| Crystal | Symmetry | System | Method | Remark | Result |
|---|---|---|---|---|---|
| rutile TiO2 | P42/mnm | Re on Ti's site, net spin 3 μB at charge 0 and 4 μB at charge -1 | DD-r2SCAN | the spin is unsure; depends on the cell's size; from an extrapolated curve; such values missed their lab check | relaxation energy (charge -1, from the geometry of charge 0) 0.72 eV; Huang Rhys factor (charge -1, from the geometry of charge 0) 16 |
| MoO<sub>2</sub>F<sub>2</sub>* on Si-precovered Mo(110), 10.7 Si nm⁻² | - | 1.12 nm² surface supercell | optB88-vdW//rev-vdW-DF2 | the same calculation in rev-vdW-DF2 missed its lab check on clean surfaces; the surface itself rearranges; an adsorbed state may be short-lived | adsorption energy (negative if bound) -2.27 eV |
| elementary step CH<sub>3</sub>CCHCCH<sub>3</sub>* → CH<sub>3</sub>CCHCCH<sub>2</sub>* + H* on the Al/Cu-terminated θ-CuAl<sub>2</sub>(101) surface | - | - | rev-vdW-DF2 | this method missed its lab check; the surface itself rearranges | activation barrier from the adsorbed reactant 0.98 eV |
| nickel monosilicide | Pnma | randomly distributed Mo_Ni substitutional defects, concentration 12% on the nickel sublattice, 6.2 per 100 sites overall | r2SCAN on PBEsol geometries | a cell changed shape, which a film might not allow | density of states at the Fermi level 0.31 states/(eV atom) |
| InGaZnO4 | P2/m | Li on Zn's site next to Li on Zn's site, with its cations ordered, net spin 1 μB at charge -1 and 0 μB at charge -2 | DD-r2SCAN | the pair isn't bound at some charges | mass-weighted displacement ΔQ between the charge states (-1/-2) 4.74 amu^½ Å; largest displacement of an atom between the charge states (-1/-2) 0.35 Å |
| H<sub>2</sub> adsorbed on Ru(0001) precovered with 1.9 cod per nm² | - | 1.59 nm² cell, cod: 1,5-cyclooctadiene | rev-vdW-DF2 | this method missed its lab check on clean surfaces; an adsorbed state may be short-lived; only a state on top of the layer, and a chemisorbed one may have been missed | adsorption energy (negative if bound) -0.04 eV |
| Mn diffusion along the Σ11 symmetric tilt grain boundary of fcc Cu with boundary plane (332) and tilt axis [1-10] | - | - | GGA-PBEsol | the same calculation in r2SCAN missed its lab check | activation energy including any defect formation (along [1-10]) 1.35 eV; activation energy including any defect formation (along [11-3]) 1.84 eV |
| bare TiN(100) surface | - | reaction WF6 → WF5* + F* (dissociative adsorption), surface cell area 1.16 nm² | RPBE//r2SCAN+rVV10 | not checked against measurements; its electronic state is in doubt | adsorption energy before reaction (negative if bound) -1.33 eV |
| one Y atom on a substrate-free InSe single layer with an isolated Se vacancy in the uppermost Se plane | - | initial adsorption site, atom arriving from below | r2SCAN+rVV10 | this method missed its lab check | height above the sheet's mid-plane -4.12 Å |
| otherwise clean GaN(11-20) | - | reaction H2(g) + C2H5* → H* + C2H6(g) (exchange with a surface group; the molecule's H atom bonds to the surface group's C atom, and the rest of the molecule stays on the surface) at a surface Ga atom, a neighbouring N bears H, 1.14 nm² cell | ωB97M-V//r2SCAN+rVV10 | not checked against measurements | adsorption energy before reaction (negative if bound) -0.20 eV; reaction energy (from the separated reactants to the separated products) 0.32 eV; reaction energy (from the separated reactants to the separated products, at the best site found) -0.28 eV; reaction energy (from the separated reactants to the adsorbed products, before desorption) -0.14 eV; desorption energy of the gaseous product 0.47 eV |
| rutile GeO2 | P42/mnm | interstitial B, charge +3, no free-carrier scattering, 1e20 defects/cm³, 300 K, relaxation-time approximation | PBEsol (partly with r2SCAN force constants) + T-matrix and Boltzmann transport | the same calculation in r2SCAN missed its lab check on dopants that give free carriers; the defect's scattering is probably a little low | phonon frequency (below which 50% of the heat is carried) 3.3 THz; phonon mean free path (below which 50% of the heat is carried) 54 nm |
| GaAs(110) with all Ga on-top sites singly occupied by OH and all As on-top sites by H | - | band of the symmetric C-H stretch of CH3 bonded to Si (3 modes per cell) at the reacting site after the step O-H* + SiMe3(NMe2) → O-SiMe3* + HNMe2, 1.4 nm² supercell | r2SCAN+rVV10 | not checked against measurements; the product may have lower forms | infrared intensity (per cell, field normal to the surface) 1.0 km/mol |
| a-In–Ga–Zn–O with cation ratio In:Ga:Zn = 10:1:1 | - | O atom (bonded to 2 In, 1 Ga and 1 Zn; 3.03 Å from the defect) at an O vacancy holding one H (charge -1; as H on metal; the missing O was bonded to 3 In and 1 Ga; nearest metals In at 1.8 Å, Ga at 1.9 Å, In at 2.4 Å, In at 2.8 Å and In at 3.4 Å) | r2SCAN meta-GGA | not checked against measurements; a learned potential made the glass; it may ionize in a larger cell; metals trap two of the electrons, and in HSE06 such forms are almost never as stable as charge +1; without the cell's charged background, about 0.2 eV higher per unit of positive charge; with the core hole its sign may differ | initial-state O 1s binding-energy shift (relative to its element's mean in the defect-free film) 0.50 eV; initial-state O 1s binding-energy shift (relative to the same atom without the defect) -0.17 eV |
| vacancy-compensated Ag-doped Pca2₁ HfO<sub>2</sub>, Ag on 6.25% of cation sites and vacancies on 4.69% of O sites | - | σ = 0, Hf<sub>30</sub>Ag<sub>2</sub>O<sub>61</sub> SQS (one configuration), monodomain, direction 1 = longest axis, direction 3 = +P defined from the fluorite structure | HSE06 hybrid DFT | not checked against measurements | elastic constant C44 72 GPa; elastic constant C55 62 GPa; elastic constant C66 88 GPa |
| beta-silicon nitride | - | B-for-Si substitution, charge state q = 0, spin S = 1/2 | r2SCAN meta-GGA | - | on-site force constant of B (softest direction) 11.0 eV/Å²; on-site force constant of B (intermediate direction) 23.5 eV/Å²; on-site force constant of B (stiffest direction) 23.8 eV/Å² |
| TiB2 | P6/mmm | Sn migration by the interstitial mechanism | PBEsol on r2SCAN geometries | not checked against measurements; a lower path may be missing | migration barrier (within the (001) plane) 3.60 eV; upper bound on the migration barrier (in all three dimensions) 4.63 eV; migration barrier as a true interstitial, never resting on a host atom's site 4.81 eV |
| (OH + H)/Si(100)-(2×1) (one pair per dimer, all OH on one side of the row) | - | C atom (in a molecule with no bond to the surface; bonded to 3 F and C) of intact adsorbed CF3COOH, adsorption density 0.85 nm⁻² | r2SCAN on r2SCAN+rVV10 geometries | the surface is metastable, as it has a lower form; at best metastable, as a reacted form is lower | Bader charge of C (ground state) 1.90 e |
| chlorine-terminated m-HfO<sub>2</sub>(-111) with a Cl surface density of 9.2 nm⁻² | - | reaction Hf(CF3COO)* + 3 Cl* → Hf vacancy + HfCl3(CF3COO)(g) at a top Hf atom (originally bonded to 4 O and 3 Cl), surface unit cell of 1.31 nm² | HSE06-D3(BJ)//r2SCAN+rVV10 | not checked against measurements; includes the strain of a crowded layer; may include a rearrangement of the surface | desorption energy of the etch product 2.61 eV |
| amorphous oxide of In and Ga in the atomic ratio 1:5 | - | O atom (of a hydroxyl; neighbours Ga at 1.88 Å (which has 4 O), In at 2.14 Å (6 O); H at 0.973 Å; 0.97 Å from the defect) at interstitial H (charge +1; as a hydroxyl; nearest metals Ga at 2.4 Å, Ga at 2.6 Å, In at 2.7 Å, Ga at 2.9 Å and Ga at 3.6 Å), spectrum broadened by 1 eV, photon energies calibrated using the experimental ZnO peak | LAK with a full core hole on r2SCAN geometries | not checked against measurements; a learned potential made the glass | peak cross-section of the O K-edge absorption (1st of 2 peaks) 1.79 Mb; peak cross-section of the O K-edge absorption (2nd of 2 peaks) 0.85 Mb |
| CH<sub>2</sub>CHCH<sub>2</sub>* dissociation to CH<sub>2</sub>CCH<sub>2</sub>* + H* at the (111) surface of platinum | - | - | r2SCAN+rVV10//rev-vdW-DF2 | the same calculation in rev-vdW-DF2 missed its lab check | activation barrier from the adsorbed reactant 0.68 eV |
| Mn at the Σ9 (114)[1-10] symmetric tilt grain boundary in fcc Ir | - | substituting for Ir, 3.19 solute atoms per nm² | LDA + Landauer transport | the same calculation in r2SCAN missed its lab check on pure metals' clean boundaries; a lower structure may exist; what a magnetic solute adds depends strongly on the functional; may not be converged | specific resistance added to the clean boundary's 0.080 fΩ m²; specific resistance 0.619 fΩ m²; mean electron reflection probability 56.2 %; Landauer conductance per area 0.9074 ×10¹⁵ S/m² |
| hydroxylated α-cristobalite SiO<sub>2</sub>(101) with 4.9 single silanols per nm² | - | reaction O-BEt2* + O3 → O-BEt(OOOEt)* (oxidant's insertion; following O-H* + BEt3 → O-BEt2* + C2H6; the grafted B is bonded to one O of the surface), surface cell area 1.63 nm² | ωB97M-V//r2SCAN+rVV10 | not checked against measurements | reaction energy (from the separated reactants to the product) -3.84 eV |
| Si2N2O | Cmc21 | Sb on Si's site, net spin 1 μB at charge -2 and 0 μB at charge -3, in a metastable form at charge -2 | DD-r2SCAN | one charge is never the lowest (negative U); the same atoms are lower as another defect | transition level above valence band (-2/-3) 6.22 eV; transition level below conduction band (-2/-3) 1.83 eV |
| gas-phase ion-pair formation e⁻ + IrCp(CO)(thf) → IrCp(thf)⁻ (as loosely held pieces) + CO⁺ + e⁻ | - | thf: tetrahydrofuran | PBE0-D3(BJ)//ωB97X-D3(BJ) | not checked against measurements; a ground state's spin is unsure | thermochemical threshold energy at 0 K 16.73 eV |